Calculated properties

spinel LiNi2O4 by r2SCAN => smallest unscreened plasma frequency for any polarisation direction 1.97 eV, free-carrier plasma frequency along the direction where it is highest 1.97 eV, r.m.s. velocity on the Fermi surface 1.68 10⁵ m/s, resistivity–mean free path product 23.8 10⁻¹⁶ Ω m², ρλ figure of merit along the optimum axis 23.8 10⁻¹⁶ Ω m², ρ0λ along the worst transport axis 23.8 10⁻¹⁶ Ω m²